When K7As3 (P63/mmc) is calculated with HSE06, the formation energy from the elements is -0.38 eV per atom.
We ran r2SCAN on Sr2Cu3Au (P6/mmm) and found that its net spin moment is 0.00 μB/atom.
When Hf7Ge3O20 (P1) is calculated with r2SCAN, the formation energy from the elements is -3.13 eV per atom.
We ran PBE on Cr2TiTe4 (C2/m) and found that its maximum local magnetic moment is 3.21 μB, its μ0M is 0.51 T, its magnitude of the spin polarization at the Fermi level is 32 % and its min(E_non-FM) − EFM is 27 meV per magnetic atom.